{"formula": "YCuGa", "sg": "C2/m, #12", "case": "on the lattice of YAgGa", "xc": "AM05", "D(E) averaged from about 0.2 eV below to about 0.2 eV above E_F [states/eV per atom]": 0.556}
{"formula": "CsNaMgPb", "sg": "Ama2, #40", "xc": "PBEsol+D3(BJ)", "remark": "doubtful: the average over energy may be far from the value at the Fermi level itself, and can even change the other way", "D(E) averaged from about 0.2 eV below to about 0.2 eV above E_F [states/eV per atom]": 0.392}
{"formula": "Ag2SnP2", "sg": "P-3m1, #164", "xc": "MS-B86bl", "D(E) averaged from about 0.2 eV below to about 0.2 eV above E_F [states/eV per atom]": 0.393}
{"formula": "In4NAs3", "sg": "P3m1, #156", "case": "+3% uniaxial strain along [0001]", "xc": "hybrid DFT (HSE06)", "D(E) averaged from about 0.2 eV below to about 0.2 eV above E_F [states/eV per atom]": 0.071, "strain-induced change in total energy [meV atom⁻¹]": 7.437, "uniaxial stress σ (positive in tension) [GPa]": 3.193}
{"formula": "Ti3Pt", "sg": "Pm-3m, #221", "xc": "DFT (LDA)", "D(E) averaged from about 0.2 eV below to about 0.2 eV above E_F [states/eV per atom]": 1.554, "⟨v_F⟩ [10⁵ m/s]": 2.529}
{"formula": "SeO2Br2", "sg": "P4/mmm, #123", "xc": "mBEEF", "D(E) averaged from about 0.2 eV below to about 0.2 eV above E_F [states/eV per atom]": 0.572}
{"formula": "Nb4Ag", "sg": "Fmmm, #69", "xc": "BEEF-vdW", "D(E) averaged from about 0.2 eV below to about 0.2 eV above E_F [states/eV per atom]": 0.900}
{"formula": "Au5Sn", "sg": "R32, #155", "case": "+4.5% shear strain between [0001] and [1-100]", "xc": "hybrid DFT (HSE06)", "D(E) averaged from about 0.2 eV below to about 0.2 eV above E_F [states/eV per atom]": 0.223}
{"formula": "BaPbCo2O6", "sg": "P-6m2, #187", "case": "no spin", "xc": "DFT-PBEsol", "D(E) averaged from about 0.2 eV below to about 0.2 eV above E_F [states/eV per atom]": 1.112, "energy relative to the ferromagnetically initialized state [meV per Co atom]": 110.0}
{"formula": "ZrTiZnGa", "sg": "I-4m2", "case": "-1.2% biaxial strain in the (001) plane", "xc": "AM05", "D(E) averaged from about 0.2 eV below to about 0.2 eV above E_F [states/eV per atom]": 0.805, "⟨v_F⟩ [10⁵ m/s]": 3.285}
{"formula": "SrCd3Ga2", "sg": "P6/mmm, #191", "xc": "AM05", "D(E) averaged from about 0.2 eV below to about 0.2 eV above E_F [states/eV per atom]": 0.327}
{"formula": "Mn2P", "sg": "I4/mcm", "xc": "mTASK", "D(E) averaged from about 0.2 eV below to about 0.2 eV above E_F [states/eV per atom]": 0.967}